First-principles data

Au2AgIn (space group I-4m2), (100)-oriented surface, thickness t = 4.1 Å
functional: r2SCAN+SOC
remark: doubtful
N(E) within ~0.2 eV of EF: 0.236 states/eV per atom

BiSb3SeTe5 (space group Imm2)
functional: OFR2
N(E) within ~0.4 eV of EF: 0.590 states/eV per atom

LiTaCoGa (space group F-43m), niobium at the tantalum position (NbTa), site fraction 1/8
functional: r²SCAN
energy of substitution: -0.14 eV

YFBr2, neutral Y vacancy in a sheet, 36-atom cell
functional: r2SCAN+rVV10
total spin magnetic moment of the cell: 1 μ_B
maximum local spin moment: 0.194 μ_B

In2CoNiSb2 (space group R3m), (11-20)-oriented surface, thickness t = 8.7 Å
functional: rev-vdW-DF2
work function: 4.64 eV

Mg2Cd3S3Te2 (space group R3m), (11-20)-oriented surface, thickness t = 6.4 Å
functional: r2SCAN+D3(BJ)
ionization potential (IP): 5.78 eV

LaIr2GeP (space group P4/nmm), (100)-oriented surface, thickness t = 6.2 Å
functional: PBEsol
work function: 4.02 eV

ZrCoSi (space group Pnma)
functional: HSEsol
N(E) within ~0.4 eV of EF: 0.447 states/eV per atom

mullite-type Bi2Fe4O9
functional: SOGGA
remark: not the ground state; doubtful: it includes the strain energy of another functional's geometry
formation enthalpy: -1.12 eV/atom

Ti6NO (space group P-31c), (10-11) surface, 8.0 Å film
functional: HSE06
work function: 3.16 eV

AuAsO3 (space group C2/m)
functional: r²SCAN
lattice constant a: 4.977 Å
lattice parameter b: 8.406 Å
c lattice constant: 6.327 Å

Ti4CuTe8 (space group F-43m)
functional: PBEsol
mean atomic volume: 25.7 Å^3/atom